Computed values

Formula	Symmetry	System	Method	Remark	Result	experimental value
WMoSe<sub>3</sub>Te	P3m1	+1% (0001) biaxial strain	PBE+D3(BJ)	-	calculated band gap 0.15 eV	-
Na<sub>3</sub>TaSe<sub>4</sub>	I-43m	-	PBEsol	-	mean electronic relative permittivity 5.708; long-wavelength refractive index (mean over directions) 2.389; birefringence (extraordinary less ordinary index) 0.000	-
ZrSiC<sub>2</sub>	R3m	-	PBEsol	doubtful	static permittivity 20.8	-
CuZn<sub>4</sub>O<sub>5</sub>	I-4m2	-	r2SCAN	-	density of states within about 0.2 eV of the Fermi level 0.215 states/eV per atom; spin polarisation near the Fermi level -98.96 %; largest spin moment on one atom 0.606 μB	-
magnetite (Fe3O4)	Fd-3m	-	PBEsol	doubtful	density of states within about 0.4 eV of the Fermi level 0.497 states/eV per atom; largest spin moment on one atom 3.480 μB	ordered moment = 3.82 μB (for Fe, A site, polarized neutron diffraction)
CdIn<sub>2</sub>S<sub>4</sub>	Fmm2	-	PBEsol	-	energy relative to the I-4 order 1.698 meV/atom	-
CaMn<sub>3</sub>Ir<sub>4</sub>O<sub>12</sub>	Im-3	-	PBE+U	-	volume 11.2 Å³/atom	-
B1 InN	-	-	PBE	-	lattice constant a 4.708 Å; density 8.198 g/cm³; mean distance to the nearest neighbour 2.354 Å; shortest distance from N to its first shell of neighbours 2.354 Å; longest distance from N to its first shell of neighbours 2.354 Å	InN (P63mc): density = 6.81 g/cm³ (298 K)
BiSbTe<sub>3</sub>	-	ultrathin sheet, biaxially strained in plane by +1.5%	PBE+D3(BJ)	-	mean electron mass 0.09 m_e	-
Ge<sub>3</sub>CO<sub>8</sub>	C2	-	r2SCAN	-	calculated band gap 4.12 eV	-
MnPS3	C2/m	-	LDA	-	volume 18.7 Å³/atom	-
MgZnCl4	-	sheet	LDA	-	electron affinity 3.40 eV	-
CaCdZn	Ima2	-3% (001) biaxial strain	PBE	-	lattice constant a 4.641 Å; lattice constant b 7.775 Å; lattice constant c 7.715 Å; density 5.199 g/cm³; mean distance to the nearest neighbour 2.812 Å; shortest distance from Cd to its first shell of neighbours 2.705 Å	-
Co<sub>3</sub>Fe	C2/m	-	PBE	-	net moment 1.86 μB/atom	-
AuAlS<sub>2</sub>	P6<sub>3</sub>/mmc	-	SevenNet-0 (machine-learned potential)	without LO-TO splitting	top optical phonon 377 cm-1	-
PbLaScO<sub>4</sub>	I4mm	-	SevenNet-0+D3(BJ) (machine-learned potential)	without LO-TO splitting	top optical phonon 549 cm-1	-